DFT results

With r²SCAN, we obtain for TlBaLaSi3O9 [Cc] a ρ of 4.83 g/cm³, a signed distance to the hull of all other phases (positive above) of 57 meV atom⁻¹ and a cohesive energy of the solid of 6.18 eV atom⁻¹.

Calculations on Li2B [Cmcm] with rev-vdW-DF2 yield a ρ of 1.03 g/cm³, a signed distance to the hull of all other phases (positive above) of 99 meV atom⁻¹ and a total DOS at the Fermi energy of 0.25 per eV per atom.

Calculations on hexagonal Mn2P with r²SCAN yield a ρ of 6.26 g/cm³, a signed distance to the hull of all other phases (positive above) of 13 meV atom⁻¹, a cohesive energy of the solid of 3.82 eV atom⁻¹ and a total DOS at the Fermi energy of 0.48 per eV per atom. In experiments on it, the density is 6.33 g/cm³.

With r²SCAN, we obtain for Sn4AlGaRb2 [P2_1] a ρ of 5.03 g/cm³, a signed distance to the hull of all other phases (positive above) of 68 meV atom⁻¹ and a cohesive energy of the solid of 2.79 eV atom⁻¹.

Calculations on BeSi2O5 [P2/c] with r²SCAN yield a ρ of 2.60 g/cm³ and a cohesive energy of the solid of 6.40 eV atom⁻¹.

Calculations on AlBa3O4 [I4/mcm] with r²SCAN yield a ρ of 5.62 g/cm³, a signed distance to the hull of all other phases (positive above) of 34 meV atom⁻¹, a cohesive energy of the solid of 5.49 eV atom⁻¹ and a total DOS at the Fermi energy of 0.09 per eV per atom.

Calculations on Sn2As3 [R-3m] with optB86b-vdW yield a ρ of 6.51 g/cm³, a signed distance to the hull of all other phases (positive above) of 73 meV atom⁻¹ and a total DOS at the Fermi energy of 0.48 per eV per atom.

Calculations on PtCoAgO4 [Imma] with r²SCAN yield a ρ of 8.86 g/cm³, a signed distance to the hull of all other phases (positive above) of 57 meV atom⁻¹ and a cohesive energy of the solid of 4.30 eV atom⁻¹.

Calculations on TmO2H2Cl [Pnma] with r2SCAN+D4 yield a ρ of 5.84 g/cm³ and a signed distance to the hull of all other phases (positive above) of -46 meV atom⁻¹.

Calculations on Ca2Bi2O7 [Imma] with r²SCAN yield a ρ of 6.52 g/cm³, a signed distance to the hull of all other phases (positive above) of -19 meV atom⁻¹ and a cohesive energy of the solid of 4.46 eV atom⁻¹.

With r²SCAN, we obtain for GaFe3GeTe3 [P-3m1] a ρ of 6.22 g/cm³, a signed distance to the hull of all other phases (positive above) of 33 meV atom⁻¹, a cohesive energy of the solid of 3.60 eV atom⁻¹ and a total DOS at the Fermi energy of 0.34 per eV per atom.

With revTPSS, we obtain for K4NaBa [P4mm] a ρ of 1.32 g/cm³ and a total DOS at the Fermi energy of 0.90 per eV per atom.

Calculations on ZrBiO4 [P-1] with r²SCAN yield a ρ of 7.60 g/cm³, a signed distance to the hull of all other phases (positive above) of 44 meV atom⁻¹ and a cohesive energy of the solid of 5.60 eV atom⁻¹.

With r²SCAN, we obtain for chalcopyrite AlCuTe2 a ρ of 5.24 g/cm³, a signed distance to the hull of all other phases (positive above) of -37 meV atom⁻¹ and a cohesive energy of the solid of 3.43 eV atom⁻¹. Measurements on AlCuTe2 (I-42d) find a density of 5.5 g/cm³ (chalcopyrite).

Calculations on Pr3Ba2As4Br [R-3m] with r2SCAN+rVV10 yield a ρ of 5.70 g/cm³ and a signed distance to the hull of all other phases (positive above) of 34 meV atom⁻¹.

With r²SCAN, we obtain for ZrBi2O4Cl2 [I4/mmm] a ρ of 7.19 g/cm³, a signed distance to the hull of all other phases (positive above) of 57 meV atom⁻¹ and a cohesive energy of the solid of 4.82 eV atom⁻¹.

With r2SCAN+rVV10, we obtain for Li2BeSe2 [Ibam] a ρ of 3.55 g/cm³, a signed distance to the hull of all other phases (positive above) of 75 meV atom⁻¹ and a cohesive energy of the solid of 3.66 eV atom⁻¹.

With r2SCAN+U, we obtain for Mn3HF5 [Cmmm] a ρ of 3.78 g/cm³ and a signed distance to the hull of all other phases (positive above) of 22 meV atom⁻¹.

With r2SCAN+U, we obtain for PbBiFeTiO6 [R3] a ρ of 8.07 g/cm³ and a signed distance to the hull of all other phases (positive above) of 24 meV atom⁻¹.

With r2SCAN+rVV10, we obtain for Be5Te4S [I-4m2] a ρ of 4.73 g/cm³, a signed distance to the hull of all other phases (positive above) of 60 meV atom⁻¹ and a cohesive energy of the solid of 3.81 eV atom⁻¹.

Calculations on BeB2C2 [Pmmn] with r²SCAN yield a ρ of 2.33 g/cm³, a signed distance to the hull of all other phases (positive above) of 12 meV atom⁻¹ and a cohesive energy of the solid of 6.43 eV atom⁻¹.

With r²SCAN, we obtain for NiAs-type BeSe a ρ of 4.92 g/cm³, a signed distance to the hull of all other phases (positive above) of 565 meV atom⁻¹ and a cohesive energy of the solid of 3.54 eV atom⁻¹. When BeSe (F-43m) is measured, the cohesive energy is 725 kJ/mol (heats of formation). When BeSe (zincblende, F-43m) is measured, the density is 4.32 g/cm³ (calculated density).

With LDA, we obtain for PbAs [P6_3/mmc] a ρ of 9.24 g/cm³, a signed distance to the hull of all other phases (positive above) of 109 meV atom⁻¹ and a total DOS at the Fermi energy of 0.38 per eV per atom.

With r²SCAN, we obtain for AlCrB [Cmcm] a ρ of 4.92 g/cm³, a signed distance to the hull of all other phases (positive above) of 0 meV atom⁻¹, a cohesive energy of the solid of 4.74 eV atom⁻¹ and a total DOS at the Fermi energy of 0.27 per eV per atom.

With r²SCAN, we obtain for Zn3Au4Mg [R-3m] a ρ of 13.05 g/cm³, a signed distance to the hull of all other phases (positive above) of 4 meV atom⁻¹ and a total DOS at the Fermi energy of 0.25 per eV per atom.

With r²SCAN, we obtain for Be2H2Se [I-42d] a ρ of 3.07 g/cm³, a signed distance to the hull of all other phases (positive above) of 78 meV atom⁻¹ and a cohesive energy of the solid of 3.31 eV atom⁻¹.

Calculations on Y5Ga2Pb13 [Pm] with r²SCAN yield a ρ of 9.89 g/cm³, a signed distance to the hull of all other phases (positive above) of 49 meV atom⁻¹, a cohesive energy of the solid of 3.52 eV atom⁻¹ and a total DOS at the Fermi energy of 0.54 per eV per atom.

Calculations on Sc4NiN3 [P4mm] with LDA yield a ρ of 4.89 g/cm³, a signed distance to the hull of all other phases (positive above) of 43 meV atom⁻¹ and a total DOS at the Fermi energy of 0.21 per eV per atom.

Calculations on Ga4CdON4 [R3m] (ISPIN = 1) with r²SCAN yield a ρ of 6.40 g/cm³ and a cohesive energy of the solid of 4.16 eV atom⁻¹.

With SCAN, we obtain for Sc2RuAl [P4/mmm] a ρ of 5.09 g/cm³ and a total DOS at the Fermi energy of 0.37 per eV per atom.

Calculations on BiMg2I [I-42d] with r²SCAN yield a ρ of 4.26 g/cm³, a signed distance to the hull of all other phases (positive above) of 136 meV atom⁻¹ and a cohesive energy of the solid of 2.27 eV atom⁻¹.

Calculations on NiK3H4Br [P4/nmm] with r²SCAN yield a ρ of 2.39 g/cm³, a signed distance to the hull of all other phases (positive above) of 19 meV atom⁻¹ and a cohesive energy of the solid of 2.62 eV atom⁻¹.